Calculated properties

DFT (PBEsol) gives the MoCo3(111) surface (space group Pm-3m, No. 221) (6.1 Å film) an E_surf of 2.95 J m-2. EAM (force field) predicts that the (110) surface of L10 PdAu (space group P4/mmm) (6.0 Å film) has an E_surf of 1.31 J m-2. MACE-MPA-0 (machine-learned potential) gives the Ni2Cu5(001) surface (space group C2/m, No. 12) (14.9 Å film) an E_surf of 1.77 J m-2. PET-OMat-S (machine-learned potential) gives the ZrCuSiAs(100) surface (space group P4/nmm, No. 129) (3.6 Å film) an E_surf of 1.34 J m-2.